{"compound": "V₂Re₃Ru₂Al₃ intermetallic", "space_group": "P4/mmm", "method": "r2SCAN meta-GGA", "elastic shear modulus [GPa]": 132, "modulus of elasticity [GPa]": 337}
{"compound": "VMoN2", "space_group": "P-6m2", "method": "DFT (PBE)", "elastic shear modulus [GPa]": 223, "modulus of elasticity [GPa]": 549}
{"compound": "Na₂Zn(CO₃)₂", "space_group": "R-3", "method": "r2SCAN meta-GGA", "elastic shear modulus [GPa]": 37, "modulus of elasticity [GPa]": 96}
{"compound": "TmNi₂Si₂ (thulium nickel silicide)", "space_group": "I4/mmm", "method": "DFT (PBE)", "elastic shear modulus [GPa]": 69, "modulus of elasticity [GPa]": 179}